Simulation summary

SrH₂Cl₂ (C2/m, no. 12) | r²SCAN+rVV10 | Bader partial charge averaged over Sr sites: 1.64 e | Bader partial charge averaged over H sites: -0.01 e | Bader partial charge averaged over Cl sites: -0.81 e
AuS (C2/c, no. 15) | DFT-r2SCAN | Bader partial charge averaged over Au sites: 0.32 e | Bader partial charge averaged over S sites: -0.32 e
Zr2Fe12P7 (P-6) | DFT-r2SCAN | Bader partial charge averaged over Zr sites: 1.75 e | Bader partial charge averaged over Fe sites: 0.25 e | Bader partial charge averaged over P sites: -0.93 e
Yb2Sn (P63/mmc) | DFT-r2SCAN | Bader partial charge averaged over Yb sites: 1.10 e | Bader partial charge averaged over Sn sites: -2.20 e